[r²SCAN+rVV10] pristine Ru(0001), reaction [C3H7O]* + Hf(NMe2)4 → NMe2* + [C3H7O]Hf(NMe2)3 (Hf(NMe2)4 = tetrakis(dimethylamido)hafnium) at a full inhibitor layer of isopropanol (bound by iPrOH → C3H7O* + ½ H2; 3.8 per nm²), in-plane cell area 1.57 nm² (remark: not checked against measurements; the separated products may be too high): reaction energy to the fully separated products, referenced to the separated reactants = -0.36 eV
[optB88-vdW//rev-vdW-DF2] the reaction cyclo[C(CHCH2)CHCHCHCH]* → cyclo[C(CHCH)CHCHCHCH]* + H* on Mo(110) (remark: not checked against measurements): ΔE_rxn (species adsorbed separately) = -0.33 eV